DFT results

With HSE, we obtain for the (001) surface of FeAlGe (P4/nmm) (21.9 Å film) a vacuum work function of 3.86 eV.